First-principles data

PBEsol on rescaled r2SCAN geometries gives (001) cleavage with Ge replacing Si atoms at the fracture plane in moly disilicide (space group I4/mmm) (C11b structure, 2.44 Ge per nm² or 1 per 4 primitive cells of the plane, neutral cell, cut between atomic planes 1.33 Å apart, with Si outermost on both sides) (remark: not checked against measurements) a W_sep(with Ge) − W_sep(pure) per Ge atom for rigid cleavage of -0.73 eV, a maximum traction under rigid separation (estimated at the r2SCAN peak-traction opening) of 34.1 GPa and a relative change in peak traction compared with the pure crystal, estimated at the r2SCAN peak opening of -4.7 %. r2SCAN predicts that (100) cleavage with Ge replacing Cu atoms at the fracture plane in copper (space group Fm-3m) (3.92 Ge per nm² or 1 per 4 primitive cells of the plane, neutral cell, cut between atomic planes 1.79 Å apart) (remark: not checked against measurements) has a W_sep(with Ge) − W_sep(pure) per Ge atom for rigid cleavage of -0.71 eV, a theoretical cohesive strength for rigid-block separation of 20.8 GPa and a relative shift of the maximum traction from the pure-crystal value of -11.8 %.